LuGaPAs in Pmm2 by DFT-HSE06 => computed lowest direct band-gap energy E_dir 1.545 eV
GeSi₅N₈ in I4̄, No. 82, +1.5% strain applied along the [110] axis by RPBE => computed lowest direct band-gap energy E_dir 3.926 eV